Simulation summary

According to r2SCAN with semicore states, a Zn atom (bonded to 4 O at 1.90 to 2.04 Å) in amorphous In-Zn oxide (In:Zn = 1:3) (defect-free, quenched sample 1) (remark: such values missed their lab check; a learned potential made the glass) has a quadrupole coupling C_Q of ⁶⁷Zn of -25.5 MHz.